| Crystal | Space group | System | Functional | Remark | Surface energy [J/m2] |
|---|---|---|---|---|---|
| CoSnF6 | R-3 | (01-12) surface | r²SCAN | may be polar | 1.1 |
| HgCu2GeSe2S2 | No. 5 | (001) face | r²SCAN | - | 0.4 |
| MgLa2GeO6 | No. 14 | (112) face | r²SCAN | - | 1.3 |
| BeCd4S5 | No. 82 | (210) face | r²SCAN | - | 0.5 |
| Cd4BaGe2 | No. 65 | (061) face | r²SCAN | perhaps lowered by a distortion | 0.6 |
| Al2MgS4 | No. 164 | (0001) face | r2SCAN+rVV10 | - | 0.1 |
| NbHf2C3 | No. 71 | (001) face | r²SCAN | - | 1.7 |
| AgSe6Br2 | No. 2 | (111) face | r²SCAN | - | 0.1 |
| GaZn2CuTe4 | No. 121 | (110) face | r2SCAN+rVV10 | - | 0.5 |
| ZnSnSb2 | I-42d | (101) surface | r²SCAN | may be polar | 0.6 |
| CaSnB2O6 | No. 148 | (10-17) face | r²SCAN | - | 1.1 |
| SnGa4Sb2Se | No. 121 | (101) face | r²SCAN | - | 0.6 |
| Al2Ti3O | No. 213 | (111) face | r²SCAN | - | 2.0 |
| MnBaS2 | No. 62 | (021) face | r2SCAN+rVV10 | - | 0.8 |
| Cd5RhTb6 | No. 71 | (001) face | r²SCAN | - | 1.0 |
| Sc2TlC | P63/mmc | (10-10) surface | r2SCAN+rVV10 | - | 1.4 |
| Au2O3 | No. 43 | (101) face | r²SCAN | may be polar | 0.9 |
| Ti3Si | No. 86 | (121) face | GGA-PBEsol | - | 2.4 |
| CuAl2-type Sn2Fe | - | (112) face | r²SCAN | - | 0.8 |
| BiInO2 | P63/mmc | (10-11) surface | r2SCAN+rVV10 | - | 0.9 |
| RuTa2 | No. 139 | (103) face | r²SCAN | - | 2.5 |
| MnZrSi2 | No. 71 | (001) face | r²SCAN | - | 2.0 |
| MgSiO3 | No. 2 | (001) face | r²SCAN | - | 0.6 |
| pyrite-type OsSe2 | - | (201) face | r²SCAN | - | 1.5 |
| ReGe2 | C2/m | (10-1) surface | r²SCAN | - | 1.4 |
| FeAgCl5 | No. 15 | (001) face | r2SCAN+rVV10 | - | 0.2 |
| YSb3Se6 | No. 11 | (100) face | r2SCAN+rVV10 | - | 0.3 |
| gamma-Ge3N4 | Fd-3m | (311) surface | r²SCAN | - | 2.1 |
| PrNi2As2 | P4/nmm | (101) surface, no spin | r²SCAN | - | 1.1 |
| Sc4C5 | No. 55 | (201) face | r²SCAN | - | 1.1 |
| Ta4InBi3O16 | No. 1 | (10-1) face | r²SCAN | - | 0.9 |
| GaMg2AsN4 | No. 31 | (230) face | r²SCAN | - | 1.5 |